First-principles data

| Compound | Symmetry | System | Theory | Remark | Result |
|---|---|---|---|---|---|
| Ba1 In1 Zn1 | C2/m, #12 | - | DFT (r2SCAN) | - | average DOS within approximately ±0.4 eV of the Fermi level 0.652 states/eV per atom |
| Al5 Mn2 | R-3m, #166 | - | HISS | - | average DOS within approximately ±0.4 eV of the Fermi level 0.224 states/eV per atom |
| MgHf5Ir6 | C2/m | Ru substituting for Ir (next to 6 Hf, 4 Ir and 2 Mg), 1 in 12 | r²SCAN+rVV10 | - | average DOS within approximately ±0.4 eV of the Fermi level 0.482 states/eV per atom |
| B4 In1 Sb5 | Cm, #8 | Ge(B) (site 2 of 2), substitution level 1/12 | rMGGAC | - | average DOS within approximately ±0.4 eV of the Fermi level 0.139 states/eV per atom |
| Al4 Au8 Y1 | C2/m, #12 | - | MS1 | - | average DOS within approximately ±0.4 eV of the Fermi level 0.327 states/eV per atom |
| ordered TaW0.5Mo0.5 | Fm-3m, #225 | neutral W(Mo), 32-atom host supercell | r²SCAN+SOC | - | average DOS within approximately ±0.4 eV of the Fermi level 0.739 states/eV per atom |
| C1 Zr2 | P-3m1, #164 | - | DFT (PBEsol) | - | average DOS within approximately ±0.4 eV of the Fermi level 0.830 states/eV per atom |
| Au1 Cu6 Ga1 | P-6m2, #187 | neutral V(Cu) (site 1 of 2), 24-atom host supercell | DFT (r2SCAN) | - | average DOS within approximately ±0.4 eV of the Fermi level 0.281 states/eV per atom |
| L12 NbRu3 | - | - | LAK | - | average DOS within approximately ±0.4 eV of the Fermi level 1.122 states/eV per atom |
| In2 Pt1 Y6 | P-62m, #189 | Hf(Y) (14-fold site), substitution level 1/18 | hybrid DFT (HSE06) | - | average DOS within approximately ±0.4 eV of the Fermi level 0.942 states/eV per atom |
| Ca4 In3 Mg1 | R-3m, #166 | - | HSE12s+SOC | - | average DOS within approximately ±0.4 eV of the Fermi level 0.417 states/eV per atom |
| CaPd2O4 | I41/a | neutral Ca-on-Pd antisite, 28-atom cell | SOGGA | - | average DOS within approximately ±0.4 eV of the Fermi level 0.796 states/eV per atom |
| In1 Mg7 | P-6m2, #187 | - | DFT (r2SCAN) | - | average DOS within approximately ±0.4 eV of the Fermi level 0.388 states/eV per atom |
| Co1 Pt2 | I4_1/amd, #141 | - | DFT (PBEsol) | - | average DOS within approximately ±0.4 eV of the Fermi level 1.145 states/eV per atom; spin polarization ratio near the Fermi energy -43.19 %; highest spin magnetic moment among all atomic sites 1.936 μB |
| TiMo2Si2C5 | R3m | Ta substituting for Ti, 1 in 4 | DFT (r2SCAN) | - | average DOS within approximately ±0.4 eV of the Fermi level 0.355 states/eV per atom |
| Ni2 Pt1 Si3 | R3m, #160 | neutral V(Si) (site 1 of 3), 24-atom host supercell | hybrid DFT (HSE06) | - | average DOS within approximately ±0.4 eV of the Fermi level 0.316 states/eV per atom |
| As1 Au5 Mg1 | P4/mmm, #123 | Ni(Au) (10-fold site), substitution level 1/20 | DFT (r2SCAN) | - | average DOS within approximately ±0.4 eV of the Fermi level 0.351 states/eV per atom |
| Ga1 Pt4 Si1 | P4/mmm, #123 | Zn(Ga), substitution level 1/4 | hybrid DFT (HSE06) | - | average DOS within approximately ±0.4 eV of the Fermi level 0.162 states/eV per atom |
| Au1 Br4 K2 | P4/mmm, #123 | neutral Au(Br), 28-atom host supercell | DFT (PBEsol) | - | average DOS within approximately ±0.4 eV of the Fermi level 0.171 states/eV per atom |
| A15 V3Ge | - | Mg(Ge), substitution level 1/8 | DFT (LDA) | - | average DOS within approximately ±0.4 eV of the Fermi level 1.313 states/eV per atom |
| PtCoO2 delafossite | - | - | hybrid DFT (HSE06) | doubtful | average DOS within approximately ±0.4 eV of the Fermi level 0.081 states/eV per atom |
| As4 Cu3 Mg1 Sr2 | P-4m2, #115 | neutral V(As) (site 1 of 3), 40-atom host supercell | DFT (PBEsol) | - | average DOS within approximately ±0.4 eV of the Fermi level 0.161 states/eV per atom |
| C1 Hf2 N3 Ti2 | P4/mmm, #123 | - | DFT (PBEsol) | - | average DOS within approximately ±0.4 eV of the Fermi level 0.357 states/eV per atom |
| Co8 Nb3 Ti1 | P3m1, #156 | Ta(Nb) (next to 12 Co and 4 Nb), substitution level 1/9 | BEEF-vdW | - | average DOS within approximately ±0.4 eV of the Fermi level 1.530 states/eV per atom; spin polarization ratio near the Fermi energy -14.56 %; total spin moment ms of the cell 16.62 μB; highest spin magnetic moment among all atomic sites 1.128 μB |